Simulation summary

1. Tl4NiPtBr8 (space group I4/mmm): GGA-PBEsol formation energy -0.68 eV/atom
2. Fe₂Ca₂O₄BrCl (space group Cm, No. 8): r²SCAN formation energy -2.27 eV/atom
3. lanthanum diselenide (space group P2₁/c, No. 14): revTPSS (remark: doubtful: it includes the strain energy of another functional's geometry) formation energy -1.86 eV/atom
4. RhTeBr (space group P2₁/m, No. 11): r2SCAN+D3(BJ) formation energy -0.59 eV/atom
5. PtRhGe (space group F4̄3m, No. 216): MS-PBEl (remark: doubtful: it includes the strain energy of another functional's geometry) formation energy -0.52 eV/atom
6. GaInSe₂ (space group Pmma, No. 51): rVV10 formation energy -0.50 eV/atom
7. Ga₃RhLa (space group I4mm, No. 107): HSE (remark: doubtful: it includes the strain energy of another functional's geometry) formation energy -0.83 eV/atom
8. Ga₂CuAu₄Sr (space group R3̄m, No. 166): r²SCAN formation energy -0.36 eV/atom